Relaxed structures from a DFT study of Ni on Ga's site at the Ga core of the 30° Shockley partial in GaAs (F-43m)

They can include metastable forms and reference structures, such as a clean host or a free molecule. Learned potentials proposed many of the starting structures, and made any amorphous part.

The defect in the dipole's cell (As288Ga287Ni, net moment 3 μB), relaxed in r2SCAN:
576
Lattice="21.4436 -19.6645 0.9696 20.3312 19.6645 -0.8532 0 0 16.0337" pbc="T T T"
As 12.494 9.41 -0.36
Ga 28.729 10.209 -0.28
As 17.197 6.134 -0.183
Ga 19.518 6.942 -0.15
Ga 26.463 6.933 -0.202
As 19.49 9.395 -0.163
As 26.428 9.384 -0.208
Ga 14.83 10.219 -0.233
Ga 21.807 10.206 -0.157
As 14.855 12.68 -0.205
As 21.922 2.851 -0.068
Ga 17.263 3.683 -0.117
Ga 24.23 3.67 -0.091
As 24.155 6.121 -0.15
As 21.806 12.661 -0.122
Ga 17.188 13.489 -0.132
Ga 24.116 13.476 -0.15
As 24.138 15.931 -0.075
Ga 22.028 0.399 0.047
As 17.251 15.945 -0.047
Ga 19.582 16.778 -0.02
As 12.97 -0.457 0.142
Ga 15.215 0.414 0.053
Ga 26.862 -2.855 0.237
Ga 12.988 -2.919 0.288
As 29.294 -6.934 0.401
As 31.641 -3.58 0.396
Ga 10.731 -6.309 0.471
Ga 31.622 -6.062 0.496
As 10.758 -3.899 0.477
As 8.395 -7.018 0.599
Ga 6.101 -2.903 0.72
Ga 33.994 -2.794 0.859
As 6.14 -0.428 0.86
Ga 3.902 0.443 0.967
As 41.223 -0.423 1.099
Ga 38.932 0.413 1.16
As 4.219 2.885 1.204
As 34.15 -0.347 1.277
Ga 6.58 3.688 1.267
As 6.636 6.146 1.369
Ga 34.472 3.747 1.504
As 34.526 6.189 1.537
Ga 8.982 6.932 1.557
Ga 11.328 10.258 1.617
As 11.428 2.81 1.683
As 32.158 3.052 1.736
As 13.69 6.132 1.721
Ga 29.927 6.965 1.699
As 29.898 9.414 1.703
As 9.583 -0.623 1.765
Ga 13.744 3.676 1.798
As 27.628 6.131 1.793
Ga 16.018 6.948 1.806
As 16.001 9.404 1.785
As 22.963 9.388 1.843
Ga 18.327 10.214 1.838
Ga 25.273 10.199 1.805
As 25.264 12.651 1.835
As 18.435 2.857 1.911
As 25.401 2.856 1.919
Ga 20.749 3.671 1.921
Ga 27.71 3.678 1.866
As 20.682 6.123 1.862
Ga 22.995 6.934 1.854
As 18.34 12.67 1.874
Ga 20.66 13.487 1.893
As 23.222 -0.419 2.049
As 30.041 -0.396 1.961
Ga 25.524 0.404 2.011
As 20.71 15.943 1.977
Ga 23.026 16.774 1.958
As 16.278 -0.416 2.114
Ga 11.766 0.396 2.075
Ga 18.576 0.408 2.07
As 18.728 -16.788 2.207
Ga 21.04 -15.956 2.175
As 21.044 -3.684 2.191
Ga 16.409 -2.869 2.217
Ga 23.357 -2.869 2.192
As 21.106 -13.501 2.25
Ga 16.496 -12.669 2.31
Ga 23.426 -12.683 2.261
As 16.501 -10.22 2.334
As 23.45 -10.226 2.289
Ga 18.81 -9.405 2.291
Ga 25.774 -9.412 2.333
As 18.789 -6.953 2.274
As 25.769 -6.954 2.306
Ga 21.101 -6.137 2.257
As 14.117 -3.706 2.307
As 28.055 -3.673 2.285
Ga 30.375 -2.81 2.323
Ga 14.155 -6.161 2.352
Ga 28.094 -6.13 2.378
Ga 9.557 -3.012 2.408
Ga 32.156 0.692 2.384
As 30.449 -10.255 2.484
Ga 11.875 -9.447 2.468
As 11.862 -7.003 2.496
As 32.793 -6.93 2.535
Ga 7.236 -6.205 2.615
As 7.252 -3.76 2.67
Ga 7.494 0.414 2.747
Ga 35.133 -6.142 2.755
As 35.187 -3.681 2.841
Ga 37.545 -2.887 2.936
As 2.832 -0.425 2.976
Ga 0.548 0.421 3.036
As 37.784 -0.434 3.145
Ga 35.502 0.375 3.241
As 7.796 2.828 3.26
As 35.612 2.861 3.455
Ga 10.17 3.588 3.609
As 10.164 6.074 3.594
Ga 33.352 6.96 3.559
As 12.495 9.408 3.649
Ni 31.067 3.799 3.69
As 31.057 6.119 3.678
Ga 12.493 6.934 3.7
Ga 28.74 10.217 3.718
As 14.928 2.855 3.846
As 28.914 2.882 3.849
As 17.191 6.126 3.826
Ga 26.469 6.942 3.801
As 19.491 9.394 3.844
As 26.434 9.395 3.798
Ga 14.827 10.224 3.776
As 14.846 12.688 3.804
As 21.922 2.853 3.935
Ga 17.255 3.672 3.895
Ga 24.226 3.669 3.91
As 24.162 6.123 3.855
Ga 19.514 6.939 3.859
Ga 21.809 10.209 3.851
As 21.817 12.666 3.884
Ga 17.179 13.491 3.881
Ga 24.131 13.486 3.857
As 24.182 15.945 3.93
Ga 22.062 0.402 4.043
Ga 28.912 0.401 3.983
As 17.233 15.946 3.973
Ga 19.561 16.776 3.994
As 19.767 -0.419 4.064
As 26.629 -0.417 4.06
Ga 15.057 0.41 4.088
As 22.182 -16.782 4.172
Ga 17.575 -15.96 4.228
Ga 24.511 -15.952 4.184
As 17.576 -3.693 4.218
As 24.534 -3.688 4.22
Ga 19.878 -2.871 4.185
As 12.733 -0.436 4.198
As 17.638 -13.502 4.297
As 24.583 -13.497 4.268
Ga 19.948 -12.682 4.263
Ga 26.916 -12.683 4.332
As 19.965 -10.225 4.292
Ga 22.282 -9.409 4.289
As 15.324 -6.972 4.341
As 22.267 -6.954 4.271
Ga 17.628 -6.146 4.28
Ga 24.588 -6.142 4.295
Ga 12.941 -2.886 4.3
Ga 26.854 -2.862 4.255
As 13.04 -10.261 4.437
As 26.95 -10.222 4.351
Ga 15.341 -9.424 4.351
As 29.298 -6.93 4.409
As 31.658 -3.578 4.4
Ga 29.285 -9.404 4.46
Ga 10.672 -6.146 4.487
Ga 31.629 -6.062 4.501
As 10.638 -3.665 4.5
As 8.385 -6.998 4.604
Ga 6.17 -2.904 4.722
As 6.416 -0.439 4.818
Ga 34.035 -2.833 4.851
Ga 4.09 0.416 4.938
Ga 32.242 0.679 4.866
As 41.15 -0.423 5.128
Ga 38.861 0.416 5.2
As 4.248 2.873 5.202
As 34.368 -0.415 5.273
Ga 6.596 3.678 5.26
As 6.647 6.139 5.365
Ga 34.491 3.755 5.469
As 34.531 6.194 5.541
As 32.182 3.022 5.584
Ga 8.987 6.932 5.558
Ga 11.328 10.259 5.625
As 11.386 2.786 5.714
As 13.677 6.115 5.734
Ga 29.92 6.973 5.68
As 29.895 9.419 5.704
Ga 13.724 3.651 5.816
Ga 27.686 3.678 5.817
As 27.623 6.133 5.797
Ga 16.01 6.938 5.814
As 15.998 9.397 5.79
Ga 18.326 10.209 5.845
Ga 25.271 10.194 5.812
As 25.258 12.645 5.849
As 30.238 -0.343 5.949
As 18.441 2.857 5.916
As 25.384 2.854 5.918
Ga 20.753 3.671 5.927
As 20.683 6.123 5.869
Ga 22.996 6.933 5.858
As 22.962 9.386 5.85
As 18.343 12.665 5.878
Ga 20.663 13.486 5.896
Ga 18.594 0.408 6.042
As 20.717 15.943 5.974
Ga 23.033 16.78 5.951
As 16.303 -0.422 6.06
As 23.193 -0.423 6.076
Ga 25.483 0.403 6.05
As 18.711 -16.785 6.219
Ga 21.028 -15.954 6.187
As 21.04 -3.687 6.205
Ga 16.411 -2.874 6.21
Ga 23.352 -2.872 6.205
As 21.1 -13.499 6.26
Ga 16.501 -12.666 6.317
Ga 23.42 -12.675 6.271
As 16.502 -10.218 6.348
As 23.45 -10.22 6.297
Ga 18.81 -9.405 6.301
Ga 25.777 -9.405 6.343
As 18.787 -6.952 6.288
As 25.776 -6.946 6.315
Ga 14.16 -6.165 6.345
Ga 21.099 -6.139 6.269
As 14.119 -3.712 6.285
As 28.078 -3.655 6.291
Ga 30.404 -2.777 6.321
Ga 11.626 0.384 6.272
Ga 11.875 -9.452 6.438
As 11.865 -7.009 6.436
Ga 28.106 -6.118 6.385
As 30.451 -10.256 6.49
As 32.79 -6.929 6.546
Ga 7.229 -6.218 6.633
Ga 9.524 -3.01 6.625
As 7.226 -3.777 6.715
Ga 35.129 -6.141 6.774
As 35.173 -3.681 6.875
As 2.87 -0.417 6.914
Ga 7.351 0.434 6.947
Ga 37.525 -2.875 6.957
Ga 0.579 0.421 6.991
As 37.702 -0.415 7.2
As 9.516 -0.616 7.255
Ga 35.405 0.445 7.333
As 7.758 2.854 7.288
As 35.581 2.902 7.473
Ga 10.148 3.605 7.631
As 10.155 6.085 7.606
Ga 33.37 6.992 7.566
Ga 31.09 3.736 7.663
As 31.067 6.185 7.676
Ga 12.489 6.936 7.708
As 12.494 9.41 7.656
Ga 28.728 10.209 7.723
As 28.818 2.889 7.839
As 17.197 6.134 7.833
Ga 26.462 6.933 7.809
As 26.428 9.384 7.806
Ga 14.83 10.219 7.783
As 14.855 12.68 7.809
Ga 29 0.445 7.915
As 14.949 2.853 7.852
As 21.918 2.851 7.945
Ga 17.263 3.683 7.899
Ga 24.225 3.67 7.919
As 24.154 6.121 7.864
Ga 19.518 6.942 7.866
As 19.49 9.395 7.853
Ga 21.807 10.206 7.859
As 21.806 12.661 7.894
Ga 17.188 13.489 7.884
Ga 24.116 13.476 7.866
As 24.138 15.931 7.941
As 26.7 -0.408 8.036
As 17.251 15.945 7.969
Ga 19.582 16.778 7.997
As 19.724 -0.415 8.082
Ga 15.215 0.414 8.07
Ga 22.027 0.399 8.063
As 22.19 -16.783 8.171
Ga 17.566 -15.957 8.239
Ga 24.519 -15.954 8.182
As 17.561 -3.685 8.228
As 24.542 -3.684 8.227
Ga 19.866 -2.867 8.195
As 12.97 -0.457 8.159
As 17.635 -13.501 8.309
As 24.587 -13.499 8.268
Ga 19.947 -12.682 8.274
Ga 26.921 -12.694 8.333
As 19.967 -10.226 8.3
Ga 22.283 -9.408 8.299
As 22.271 -6.953 8.279
Ga 17.619 -6.139 8.29
Ga 24.592 -6.138 8.302
Ga 12.988 -2.919 8.304
Ga 26.861 -2.856 8.255
As 13.028 -10.222 8.445
As 26.951 -10.23 8.357
Ga 15.336 -9.412 8.36
As 15.312 -6.96 8.352
As 29.294 -6.935 8.419
As 31.643 -3.584 8.413
Ga 29.284 -9.409 8.467
Ga 10.731 -6.309 8.485
Ga 31.623 -6.065 8.512
As 10.758 -3.899 8.493
As 8.395 -7.018 8.608
Ga 6.101 -2.903 8.736
Ga 33.999 -2.806 8.877
As 6.14 -0.428 8.876
Ga 3.901 0.442 8.983
As 41.222 -0.422 9.115
Ga 38.932 0.412 9.175
As 4.218 2.885 9.22
As 34.16 -0.365 9.296
Ga 6.58 3.688 9.284
As 6.636 6.145 9.386
Ga 34.485 3.748 9.521
As 34.525 6.19 9.552
Ga 8.981 6.932 9.574
Ga 11.328 10.256 9.634
As 11.428 2.81 9.7
As 32.188 2.993 9.688
As 13.69 6.132 9.738
Ga 29.909 6.996 9.689
As 29.892 9.434 9.711
As 9.583 -0.623 9.781
Ga 13.744 3.676 9.815
As 27.623 6.134 9.807
Ga 16.018 6.948 9.822
As 16.001 9.405 9.801
Ga 25.274 10.199 9.82
As 18.436 2.858 9.927
As 25.384 2.855 9.929
Ga 20.749 3.671 9.937
Ga 27.681 3.679 9.866
As 20.682 6.123 9.879
Ga 22.995 6.935 9.869
As 22.963 9.388 9.859
Ga 18.327 10.214 9.855
As 18.34 12.67 9.891
As 25.264 12.651 9.851
Ga 20.66 13.487 9.91
As 30.041 -0.409 9.973
Ga 25.52 0.403 10.028
As 20.709 15.943 9.993
Ga 23.026 16.774 9.975
As 16.278 -0.415 10.131
As 23.219 -0.42 10.066
Ga 11.766 0.396 10.092
Ga 18.577 0.409 10.087
As 18.721 -16.788 10.219
Ga 21.035 -15.957 10.189
As 21.043 -3.685 10.207
Ga 16.41 -2.868 10.234
Ga 23.356 -2.871 10.209
As 21.104 -13.502 10.267
Ga 16.496 -12.669 10.328
Ga 23.424 -12.684 10.277
As 23.448 -10.228 10.306
Ga 18.81 -9.405 10.307
Ga 25.773 -9.414 10.349
As 18.789 -6.953 10.291
As 25.767 -6.957 10.323
Ga 21.101 -6.138 10.274
As 14.117 -3.704 10.324
As 28.052 -3.678 10.302
Ga 30.373 -2.82 10.339
As 16.501 -10.219 10.351
Ga 14.156 -6.158 10.369
Ga 28.092 -6.134 10.395
Ga 9.557 -3.012 10.424
Ga 32.168 0.654 10.393
As 30.449 -10.257 10.501
Ga 11.877 -9.443 10.483
As 11.862 -6.999 10.512
As 32.793 -6.932 10.552
Ga 7.237 -6.207 10.629
As 7.252 -3.761 10.685
Ga 35.135 -6.148 10.773
Ga 7.494 0.413 10.764
As 35.19 -3.691 10.859
Ga 37.546 -2.889 10.953
As 2.832 -0.425 10.992
Ga 0.547 0.421 11.052
As 37.789 -0.436 11.162
Ga 35.506 0.366 11.26
As 7.796 2.827 11.276
As 35.615 2.856 11.474
Ga 10.17 3.588 11.626
As 10.164 6.073 11.611
Ga 33.379 6.988 11.577
Ga 31.081 3.845 11.707
As 31.051 6.26 11.696
Ga 12.493 6.933 11.717
As 12.494 9.408 11.667
Ga 28.737 10.223 11.736
As 17.191 6.127 11.843
Ga 26.467 6.946 11.818
As 26.434 9.398 11.814
Ga 14.827 10.223 11.794
As 14.846 12.685 11.823
As 14.929 2.855 11.863
As 28.84 2.86 11.86
Ga 17.257 3.673 11.913
Ga 24.223 3.671 11.928
As 24.161 6.124 11.872
Ga 19.515 6.939 11.876
As 19.491 9.394 11.861
Ga 21.81 10.209 11.868
As 21.818 12.666 11.901
Ga 17.179 13.49 11.898
Ga 24.132 13.485 11.874
As 24.182 15.945 11.946
Ga 28.913 0.38 11.999
As 21.92 2.854 11.952
As 17.233 15.945 11.991
Ga 19.561 16.775 12.012
As 19.767 -0.417 12.081
As 26.627 -0.422 12.076
Ga 15.058 0.411 12.105
Ga 22.062 0.403 12.061
As 22.179 -16.782 12.187
Ga 17.575 -15.963 12.246
Ga 24.509 -15.952 12.2
As 17.578 -3.69 12.234
As 24.531 -3.692 12.237
Ga 19.879 -2.869 12.202
As 12.733 -0.435 12.215
As 17.638 -13.504 12.314
As 24.583 -13.497 12.285
Ga 19.948 -12.683 12.28
Ga 26.915 -12.684 12.349
As 19.964 -10.226 12.308
Ga 22.281 -9.41 12.306
As 22.265 -6.956 12.288
Ga 17.631 -6.142 12.296
Ga 24.586 -6.145 12.312
Ga 12.941 -2.884 12.317
Ga 26.848 -2.866 12.271
As 26.95 -10.223 12.368
Ga 15.349 -9.413 12.368
As 15.328 -6.964 12.357
As 29.298 -6.932 12.426
As 31.659 -3.582 12.417
As 13.05 -10.241 12.454
Ga 29.284 -9.405 12.477
Ga 10.672 -6.143 12.504
Ga 31.629 -6.065 12.518
As 10.638 -3.663 12.517
As 8.385 -6.994 12.621
Ga 6.171 -2.907 12.739
As 6.416 -0.441 12.834
Ga 34.04 -2.844 12.869
Ga 32.255 0.651 12.879
Ga 4.09 0.415 12.955
As 41.152 -0.424 13.145
Ga 38.864 0.415 13.219
As 4.247 2.873 13.218
As 34.379 -0.431 13.29
Ga 6.595 3.677 13.277
As 6.646 6.139 13.382
Ga 34.51 3.754 13.499
As 34.534 6.194 13.561
Ga 8.986 6.932 13.575
Ga 11.328 10.259 13.642
As 11.386 2.786 13.731
As 32.229 2.974 13.658
Ga 29.905 7.004 13.727
As 29.891 9.44 13.73
Ga 13.724 3.651 13.833
Ga 27.675 3.683 13.849
As 13.678 6.115 13.752
As 27.619 6.138 13.816
Ga 16.01 6.938 13.831
As 15.998 9.397 13.808
Ga 25.272 10.195 13.832
As 18.443 2.858 13.935
As 25.38 2.855 13.939
Ga 20.755 3.671 13.947
As 20.684 6.123 13.886
Ga 22.997 6.933 13.877
As 22.962 9.386 13.868
Ga 18.326 10.208 13.862
As 25.259 12.645 13.867
As 18.343 12.665 13.895
Ga 20.664 13.486 13.913
As 30.243 -0.35 13.967
As 20.718 15.943 13.991
Ga 23.034 16.78 13.968
As 16.304 -0.42 14.078
As 23.194 -0.423 14.093
Ga 18.595 0.409 14.059
Ga 25.484 0.402 14.066
As 18.712 -16.786 14.237
Ga 21.028 -15.955 14.204
As 21.04 -3.687 14.222
Ga 16.412 -2.872 14.227
Ga 23.351 -2.872 14.222
As 21.1 -13.499 14.277
Ga 16.503 -12.666 14.334
Ga 23.42 -12.676 14.288
As 23.449 -10.22 14.314
Ga 18.811 -9.404 14.319
As 18.787 -6.952 14.305
As 25.775 -6.947 14.331
Ga 21.099 -6.139 14.286
As 14.12 -3.709 14.302
As 28.075 -3.658 14.306
Ga 30.4 -2.781 14.336
Ga 11.626 0.384 14.289
As 16.503 -10.217 14.364
Ga 25.776 -9.406 14.36
Ga 14.161 -6.162 14.363
Ga 28.104 -6.119 14.401
As 30.451 -10.257 14.507
Ga 11.878 -9.446 14.459
As 11.866 -7.004 14.453
As 32.789 -6.929 14.564
Ga 9.524 -3.011 14.643
Ga 7.231 -6.22 14.653
As 7.227 -3.778 14.734
Ga 35.129 -6.143 14.794
As 35.173 -3.684 14.897
As 2.87 -0.417 14.931
Ga 37.525 -2.876 14.975
Ga 0.58 0.421 15.008
Ga 7.351 0.434 14.964
As 37.705 -0.417 15.219
As 9.517 -0.616 15.272
As 7.758 2.854 15.304
Ga 35.409 0.445 15.35
As 35.594 2.902 15.497
Ga 10.148 3.605 15.648
As 10.155 6.085 15.622
Ga 33.37 6.992 15.585
Ga 31.099 3.731 15.71
As 31.069 6.182 15.695
Ga 12.489 6.936 15.725
Ga 29.002 0.446 15.932
As 14.949 2.853 15.869
As 28.823 2.889 15.86
As 19.726 -0.415 16.1
As 26.702 -0.408 16.051
As 22.191 -16.783 16.188
Ga 24.52 -15.955 16.198
As 17.562 -3.685 16.245
As 24.542 -3.683 16.243
Ga 19.867 -2.866 16.212
Ga 17.574 -15.956 16.264
As 17.638 -13.5 16.326
As 24.587 -13.499 16.285
Ga 19.948 -12.681 16.291
As 19.968 -10.225 16.318
Ga 22.284 -9.408 16.316
As 22.272 -6.953 16.296
Ga 17.619 -6.139 16.307
Ga 24.592 -6.138 16.319
Ga 26.921 -12.694 16.35
As 26.951 -10.229 16.374
Ga 15.336 -9.412 16.377
As 15.313 -6.959 16.369
As 13.029 -10.222 16.463
Ga 29.284 -9.408 16.484
